HSE06+D3 run on BiHgF8 (P-1) finished: calculated E_g = 3.00 eV
DFT-r2SCAN run on LiRuAl2 (P4/mmm) finished: calculated E_g = 0.00 eV